r²SCAN predicts that SrMoO₄ (space group Cmcm) has a ΔE_f of -2.75 eV/atom. Experiment gives SrMoO4 (I41/a) a formation enthalpy of -370.3 kcal/mol (298 K).
AM05 gives MgAl2Se4 (space group Fd-3m) a ΔE_f of -0.93 eV/atom.
WC predicts that Pd2AuIn2 (space group P3m1) has a ΔE_f of -0.41 eV/atom.
r²SCAN predicts that Pt₂Cu₂Al (space group I4/mmm) has a ΔE_f of -0.57 eV/atom.
HSE gives Ba3TiZr2O9 (space group P-3m1) a ΔE_f of -3.35 eV/atom.
HSE gives BeGeSb2 (space group I-42d) a ΔE_f of -0.02 eV/atom.
GGA-PBEsol predicts that MgPt₆Si (space group P4/mmm) has a ΔE_f of -0.51 eV/atom.
GGA-PBEsol predicts that La₂Ta₃NbIr₄ (space group C222) has a ΔE_f of -0.53 eV/atom.
N12 predicts that Al₂CoRh₃Ni₂ (space group Fmmm) has a ΔE_f of -0.45 eV/atom.
SevenNet-0 (machine-learned potential) gives Lu3NbN4 (space group Cmmm) a ΔE_f of -1.70 eV/atom.
PET-MAD-S 1.6 (machine-learned potential) predicts that LiInS₂ (space group P3m1) has a ΔE_f of -1.11 eV/atom.
GGA-PBEsol gives Nb₄InC₂P (space group P6̄m2) a ΔE_f of -0.72 eV/atom.